Computed values

DFT-LDA gives LiMnPO4 (I-4) a net magnetization of 0.71 μ_B/atom.
DFT-LDA gives lautite (CuAsS) (Pnma) a calculated E_gap of 0.00 eV.